Computed values

Q: What does r2SCAN give for an additional Au atom in carbon-doped oxide (SiCOH) with one methyl per Si atom (q = -1, average of the lowest-energy sites of the cells) (remark: the glass is a bond-switching model)?
A: The Bader charge of Au is -0.30 e and the net spin moment is 0.0 μB.

Task: estimate the r2SCAN result for an added Au atom in a-Ti₃₈B₂₅N₃₇ (initially placed in the largest voids and relaxed, averaged over sites) (remark: a learned potential made the glass).
Answer: Bader charge of Au (at rest) -0.54 e, Bader volume of Au (at rest) 20.3 Å³, magnetic moment of Au (at rest) 0 μB and distance from Au to its nearest atom (at rest) 2.21 Å

Q: What does r2SCAN give for Au replacing N in tetragonal N₃Nb₄ (I4/mmm) (most stable of the symmetry-inequivalent sites)?
A: The Bader charge of Au is -1.33 e, the magnetic moment of Au is 0 μB, the relaxation volume is 18.0 Å³, the shortest Au-Nb distance is 2.48 Å and the shortest Au-N distance is 3.10 Å.

Task: estimate the r2SCAN result for vacancy-mediated migration of Au in cubic AlMo₃ (Pm3̄n) (on the Mo sublattice, in a pair with one Mo vacancy).
Answer: Bader charge of Au (in the lowest state) -1.45 e, magnetic moment of Au (in the lowest state) 0 μB, relaxation volume (in the lowest state) -2.7 Å³, shortest Au-Al distance (in the lowest state) 2.61 Å and shortest Au-Mo distance (in the lowest state) 2.78 Å

Q: What does r2SCAN on r2SCAN+rVV10 geometries give for a surface Au atom (bonded to 9 Au, and to Mo of the adsorbate; level with the adsorbate-free surface's top heavy atom; one of 2 alike) beside the adsorbed product of the step MoO2Cl2 → MoO2Cl* + Cl* on clean Au(111) (at a coverage of 0.86/nm²) (remark: the real surface's full reconstruction is left out; the product may have lower forms)?
A: The Bader charge of Au (ground state) is -0.05 e and the Bader charge of Au (with the core hole, counting its charge) is 0.28 e.